tantalum ditelluride (TaTe2) [P6_3/mmc] / optB88-vdW (remark: doubtful: it includes the strain energy of another functional's geometry) / E_form: -0.32 eV/atom
AgCu3I4 [P-43m] / PBEsol / E_form: -0.29 eV/atom
InSb3Se4Te2, ultrathin sheet / PBEsol / E_form: -0.21 eV/atom
PdSSe [Pca2_1] / rev-vdW-DF2 / E_form: -0.31 eV/atom
TaNbAsP [Imm2] / MACE-MPA-0 (machine-learned potential) / E_form: -0.75 eV/atom
CoPt2NiSi2 [R3m] / PBEsol / E_form: -0.54 eV/atom
LiAlF4 [P-43m] / PBEsol / E_form: -3.24 eV/atom
LaYBi2Se4 [P4/mmm] / PBE / E_form: -0.94 eV/atom
Ge2SeTe [Cm] / r2SCAN (remark: doubtful: it includes the strain energy of another functional's geometry) / E_form: -0.08 eV/atom
Ge7S2Se5SnTe [Pm] / rev-vdW-DF2 / E_form: -0.28 eV/atom
Al4P2NAs [Pm] / PBEsol / E_form: -0.54 eV/atom
Al2CNTi4 [P-3m1] / LDA (remark: doubtful: it includes the strain energy of another functional's geometry) / E_form: -1.12 eV/atom
CuOsZr2 [P4/mmm] / PET-OMAD-S (machine-learned potential) / E_form: -0.31 eV/atom
AsIn4NP2 [R3m] / LDA (remark: doubtful: it includes the strain energy of another functional's geometry) / E_form: -0.09 eV/atom
Al2As5Ga2In [R3m] / MACE-MPA-0 (machine-learned potential) / E_form: -0.36 eV/atom
PdPBr [P212121] / PBE / E_form: -0.18 eV/atom
TlSe-type thallium indium ditelluride / PBE / E_form: -0.36 eV/atom
Zn6Se2STe3 [P31m] / PBEsol / E_form: -0.51 eV/atom
Al5As3GaNP2 [Cm] / r2SCAN / E_form: -0.59 eV/atom
AsLiMn [P4/nmm] / PET-OMat-S (machine-learned potential) (remark: not the ground state) / E_form: -0.34 eV/atom
Al4As2GaIn5Sb8 [C2] / PET-OMAD-S (machine-learned potential) / E_form: -0.12 eV/atom
Ga3Zr [I4/mmm] / PBEsol / E_form: -0.56 eV/atom
LaYO3 [C2/m] / MACE-MPA-0+D3(BJ) (machine-learned potential) / E_form: -3.69 eV/atom
2H-SSeW / r2SCAN+rVV10 (remark: doubtful: it includes the strain energy of another functional's geometry) / E_form: -0.77 eV/atom
rhombohedral GeSe [R3m] / SevenNet-0 (machine-learned potential) / E_form: -0.23 eV/atom [experiment: GeSe (Pnma): formation enthalpy -50.3 kJ/mol (298.15 K)]
Hf3Pd12Th [P-3m1] / r2SCAN / E_form: -0.88 eV/atom
Ge4S3Te [Pm-3m] / PET-MAD-S 1.6 (machine-learned potential) / E_form: -0.05 eV/atom
AlIn2P3 [Cc] / PET-OMAD-S (machine-learned potential) / E_form: -0.32 eV/atom
MgCd4Se3Te2 [R3m] / PBEsol / E_form: -0.58 eV/atom
Sb2Se2S [Pnma] / LDA (remark: doubtful: it includes the strain energy of another functional's geometry) / E_form: -0.25 eV/atom
Pt3S2Se3Te, ultrathin sheet / LDA (remark: doubtful: it includes the strain energy of another functional's geometry) / E_form: -0.34 eV/atom
GeHf2O8Si [P-1] / SevenNet-0 (machine-learned potential) / E_form: -2.77 eV/atom